Simulation summary

When orthorhombic C<sub>2</sub>H<sub>6</sub>N<sub>4</sub>O<sub>4</sub>PRb(010) surface (space group Fdd2, #43) (outermost layer H (out of NH), subsurface NH (out of NH<sub>2</sub>), CO, O, H (out of NH<sub>2</sub>), NH, RbP, N (out of NH) and NH<sub>2</sub>) is calculated with r²SCAN+rVV10, the surface energy γ is 0.4 J m-2.
We ran r²SCAN+rVV10 with HSE06 band edges on the Cu<sub>i</sub> defect in alpha-SnO (space group P4/nmm, #129) (under the most favorable growth conditions for the defect) and found that its formation energy at the VBM for charge state +1 is 1.71 eV and its formation energy at the VBM for charge state 0 is 1.97 eV.
When Bi-site vanadium in monoclinic Bi<sub>2</sub>Si<sub>2</sub>O<sub>7</sub> (space group C2/m, #12) is calculated with r²SCAN with HSE06 band edges, the number of unpaired electrons per defect of charge +2 is 0.00, the number of unpaired electrons per defect of charge +1 is 1, the number of unpaired electrons per defect of charge 0 is 2 and the number of unpaired electrons per defect of charge -1 is 3.
When C on Sb's site in Zr2Pt2GaSb (space group I-42d) is calculated with r²SCAN with HSE06 band edges, the (0/-) acceptor level above the valence band is 0.04 eV and the (0/-) acceptor level below the conduction band is 1.36 eV.
We ran HSE06 on Mo on Nb's site in B-Nb2O5 (space group C2/c) and found that its zero-phonon transition energy for hole capture by the q = 0 defect is 3.00 eV, its reorganization energy for hole capture by the q = 0 defect is 0.97 eV, its avg. phonon energy (h⁺ capture at q = 0) is 84 meV, its lower bound on the Huang–Rhys factor S for hole capture in charge state 0 is 11.5, its classical hole capture barrier (q = 0) is 1.05 eV and its emission peak energy for radiative hole capture in charge state 0 is 2.02 eV.
We ran r²SCAN+rVV10 with HSE06 band edges on the Zn<sub>Ga</sub> defect in hexagonal La<sub>3</sub>ZnGaSe<sub>7</sub> (space group P6<sub>3</sub>, #173) (under the most favorable growth conditions for the defect) and found that its formation energy at the VBM for charge state +1 is 0.98 eV and its formation energy at the VBM for charge state -1 is 1.49 eV.
When B11 TiCu(100) surface (outermost layer TiCu, subsurface TiCu) is calculated with r2SCAN, the surface energy γ is 2.3 J m-2.
When the v<sub>Sn</sub> defect in trigonal BiSnSbO<sub>6</sub> (space group P-31c, #163) (under the most favorable growth conditions for the defect) is calculated with r²SCAN with HSE06 band edges (remark: further charges may be stable), the defect formation enthalpy with the Fermi energy at midgap is 3.29 eV.